| compound | theory | remark | V_Rh migration barrier along [1-10] [eV] | V_Rh migration barrier along [11-2] [eV] | self-interstitial migration barrier along [1-10] (Rh) [eV] | self-interstitial migration barrier along [11-2] (Rh) [eV] |
|---|---|---|---|---|---|---|
| Rh self-diffusion along the Σ3 (111)[1-10] symmetric tilt grain boundary in fcc Rh | RPBE | the same calculation in r2SCAN missed its lab check | 1.51 | 1.51 | 0.33 | 0.33 |